When CoAl in Pm-3m (in compression along [111], other stresses relaxed) is calculated with r2SCAN meta-GGA (remark: not checked against measurements; approximate; only a few wavevectors were tested), the critical true stress σ_c (elastic instability occurs first) is 151.9 GPa and the critical engineering compressive strain ε_c for the first lattice instability is 17.9 %.